Calculated properties

* gas-phase dissociation SiHMe(OEt) → SiHMe + OEt: r2SCAN-D4//ωB97X-D3(BJ) (remark: not checked against measurements; a structure keeps a stray imaginary mode) bond dissociation energy at 0 K 3.85 eV